Y₂CuFeO₆ (P2₁/c, #14) by r2SCAN+U => elastic constant (C11) 291 GPa, elastic constant (C12) 148 GPa, elastic constant (C13) 125 GPa, elastic constant (C22) 294 GPa, elastic constant (C23) 141 GPa, elastic constant (C33) 296 GPa
ScAgGa₂ (Pnma, #62) by DFT-r2SCAN => elastic constant (C11) 162 GPa, elastic constant (C12) 71.9 GPa, elastic constant (C13) 52.9 GPa, elastic constant (C22) 159 GPa, elastic constant (C23) 65.3 GPa, elastic constant (C33) 182 GPa
Ta3W2Mo3 (Immm) by DFT-r2SCAN => elastic constant (C44) 145 GPa, elastic constant (C55) 101 GPa, elastic constant (C66) 89.3 GPa
CsRhF₄ (P-1, #2) by DFT-r2SCAN => elastic constant (C44) 12.6 GPa, elastic constant (C55) 9.6 GPa, elastic constant (C66) 7.3 GPa, elastic constant (C14) 2.9 GPa, elastic constant (C15) 1.6 GPa, elastic constant (C16) -1.2 GPa
MgAg₆Ga (P4/mmm, #123) by DFT-r2SCAN => elastic constant (C11) 141 GPa, elastic constant (C12) 51.4 GPa, elastic constant (C13) 87.4 GPa, elastic constant (C33) 112 GPa, elastic constant (C44) 47.1 GPa, elastic constant (C66) 11.1 GPa
SrTiGeO₅ (P2₁/c, #14) by DFT-r2SCAN => elastic constant (C11) 198 GPa, elastic constant (C12) 69.9 GPa, elastic constant (C13) 63.4 GPa, elastic constant (C22) 272 GPa, elastic constant (C23) 76.5 GPa, elastic constant (C33) 201 GPa
KInGe₂O₆ (C2/c, #15) by DFT-r2SCAN => elastic constant (C44) 45.1 GPa, elastic constant (C55) 44.7 GPa, elastic constant (C66) 62.6 GPa, elastic constant (C15) 4.3 GPa, elastic constant (C25) -0.4 GPa, elastic constant (C35) 7.7 GPa
La₇Pt₃ (P6₃mc, #186) by DFT-r2SCAN => elastic constant (C11) 70.3 GPa, elastic constant (C12) 47.4 GPa, elastic constant (C13) 33.5 GPa, elastic constant (C33) 65.4 GPa, elastic constant (C44) 14.8 GPa
CaSnRuO₆ (P-31c, #163) by DFT-r2SCAN => elastic constant (C11) 232 GPa, elastic constant (C12) 126 GPa, elastic constant (C13) 65.7 GPa, elastic constant (C33) 98.5 GPa, elastic constant (C44) 47.6 GPa, elastic constant (C15) 14.0 GPa
La₃Cu₂Al₄ (C2/m, #12) by DFT-r2SCAN => elastic constant (C11) 86.9 GPa, elastic constant (C12) 49.1 GPa, elastic constant (C13) 46.4 GPa, elastic constant (C22) 124 GPa, elastic constant (C23) 28.9 GPa, elastic constant (C33) 99.0 GPa
SrCu₂Al (P6₃/mmc, #194) by DFT-r2SCAN => elastic constant (C11) 148 GPa, elastic constant (C12) 47.0 GPa, elastic constant (C13) 15.8 GPa, elastic constant (C33) 96.5 GPa, elastic constant (C44) 13.6 GPa
Ca3HfZr2N6 (C2/m) by DFT-r2SCAN => elastic constant (C46) 14.5 GPa
Na₃Sc(BO₃)₂ (P2₁/c, #14) by DFT-r2SCAN => elastic constant (C44) 17.3 GPa, elastic constant (C55) 37.2 GPa, elastic constant (C66) 77.6 GPa, elastic constant (C15) 39.5 GPa, elastic constant (C25) 1.6 GPa, elastic constant (C35) 22.5 GPa
Nd3BeCrS7 (P63) by DFT-r2SCAN => elastic constant (C11) 108 GPa, elastic constant (C12) 30.3 GPa, elastic constant (C13) 43.7 GPa, elastic constant (C33) 103 GPa, elastic constant (C44) 40.7 GPa
DyAsS (Pnma) by DFT-r2SCAN => elastic constant (C11) 176 GPa, elastic constant (C12) 39.4 GPa, elastic constant (C13) 41.3 GPa, elastic constant (C22) 188 GPa, elastic constant (C23) 60.8 GPa, elastic constant (C33) 171 GPa
CuHf₄S₈ (F-43m, #216) by DFT-r2SCAN => elastic constant (C11) 106 GPa, elastic constant (C12) 52.4 GPa, elastic constant (C44) 42.2 GPa
paralstonite BaCa(CO₃)₂ by DFT-r2SCAN => elastic constant (C11) 127 GPa, elastic constant (C12) 62.1 GPa, elastic constant (C13) 39.3 GPa, elastic constant (C33) 82.0 GPa, elastic constant (C44) 23.6 GPa, elastic constant (C14) -3.3 GPa
NaBa₃PdO₆ (R-3c, #167) by DFT-r2SCAN => elastic constant (C11) 157 GPa, elastic constant (C12) 73.5 GPa, elastic constant (C13) 54.5 GPa, elastic constant (C33) 142 GPa, elastic constant (C44) 42.1 GPa, elastic constant (C14) -1.4 GPa
LiNdGeO4 (Pbcn) by DFT-r2SCAN => elastic constant (C44) 62.1 GPa, elastic constant (C55) 74.8 GPa, elastic constant (C66) 75.5 GPa
C₁₄H₁₄N₁₂O₆Zn (P-1, #2) by r2SCAN+rVV10 => elastic constant (C44) 13.8 GPa, elastic constant (C55) 14.1 GPa, elastic constant (C66) 5.3 GPa, elastic constant (C14) 5.9 GPa, elastic constant (C15) 4.4 GPa, elastic constant (C16) -0.5 GPa
Sr₂PdCuAs₄ (Amm2, #38) by DFT-r2SCAN => elastic constant (C44) 39.8 GPa, elastic constant (C55) 26.0 GPa, elastic constant (C66) 17.3 GPa
YScZn₂ (P4/mmm, #123) by DFT-r2SCAN => elastic constant (C11) 108 GPa, elastic constant (C12) 58.8 GPa, elastic constant (C13) 52.6 GPa, elastic constant (C33) 121 GPa, elastic constant (C44) 56.6 GPa, elastic constant (C66) 63.5 GPa
C₁₈H₁₀F₂N₂O₄ (P-1, #2) by r2SCAN+rVV10 => elastic constant (C44) 16.1 GPa, elastic constant (C55) 6.4 GPa, elastic constant (C66) 4.7 GPa, elastic constant (C14) -0.3 GPa, elastic constant (C15) 1.6 GPa, elastic constant (C16) 1.8 GPa
V₄Mn₃Co (Pmmm, #47) by DFT-r2SCAN => elastic constant (C11) 178 GPa, elastic constant (C12) 42.0 GPa, elastic constant (C13) 27.6 GPa, elastic constant (C22) 242 GPa, elastic constant (C23) 39.3 GPa, elastic constant (C33) 227 GPa
Y₂SeS₂ (Immm, #71) by r2SCAN+rVV10 => elastic constant (C11) 116 GPa, elastic constant (C12) 29.5 GPa, elastic constant (C13) 28.8 GPa, elastic constant (C22) 153 GPa, elastic constant (C23) 38.1 GPa, elastic constant (C33) 69.0 GPa
NaCu4(AsO4)3 (C2/c) by DFT-r2SCAN => elastic constant (C46) 7.5 GPa
Zn₂(PO₄)F (C2/c, #15) by DFT-r2SCAN => elastic constant (C44) 56.8 GPa, elastic constant (C55) 43.2 GPa, elastic constant (C66) 45.6 GPa, elastic constant (C15) -4.0 GPa, elastic constant (C25) -20.6 GPa, elastic constant (C35) 0.0 GPa
Hf₂Co₄Ga₃ (C2/m, #12) by DFT-r2SCAN => elastic constant (C46) 21.6 GPa
Na₃FeS₃ (P2₁/c, #14) by DFT-r2SCAN => elastic constant (C46) 4.0 GPa
Y₂Ni₄ZnSi₃ (P-4m2, #115) by DFT-r2SCAN => elastic constant (C11) 238 GPa, elastic constant (C12) 56.8 GPa, elastic constant (C13) 124 GPa, elastic constant (C33) 198 GPa, elastic constant (C44) 74.9 GPa, elastic constant (C66) 43.3 GPa
Ag₉Si₂O₈(NO₃) (P1, #1) by DFT-r2SCAN => elastic constant (C45) -3.2 GPa, elastic constant (C46) -1.1 GPa, elastic constant (C56) 2.0 GPa
HfSnS3 (Pnma) by r2SCAN+rVV10 => elastic constant (C44) 17.5 GPa, elastic constant (C55) 21.9 GPa, elastic constant (C66) 31.7 GPa